r2SCAN+rVV10 predicts that Cs2PoTeO6 (space group Fm-3m) has a shear modulus of 82.4 GPa and a Young's modulus of 205 GPa. r²SCAN gives K2Na2SiO4 (space group #2) a volume of 15.1 Å³ per atom. r²SCAN gives the sodium silver titanium fluoride NaAgTiF6 (space group #163) a volume of 14.0 Å³ per atom. r2SCAN+rVV10 predicts that the strontium nitride SrN (space group #189) (no spin) has a density of 4.90 g/cm³ and a cohesive energy of 3.91 eV/atom. r²SCAN gives the sodium copper chloride Na7Cu2Cl11 (space group #2) a density of 2.35 g/cm³, an energy above competing phases of 59 meV/atom and a cohesive energy of 3.11 eV/atom. r²SCAN predicts that intermetallic FeCo6Cu (space group #166) has a volume of 11.1 Å³ per atom. an independent-particle absorption spectrum (r2SCAN, shifted to HSE06's gap) gives LuBiO3 (space group Pnma) (gap: HSE06, wavelength: 589, thickness: 500) a calculated height of the onset of absorption above the band gap of 0.32 eV, a spread of the onset of absorption between polarisations of 0.18 eV, an absorption coefficient at 589 nm of 0.00 per μm, a limiting solar efficiency of a film 500 nm thick of 0.0 %, a refractive index at 589 nm of 2.36 and a birefringence at 589 nm of 0.069. r2SCAN+rVV10 gives the nickel hafnium telluride NiHf2Te2 (space group #164) a volume of 24.8 Å³ per atom.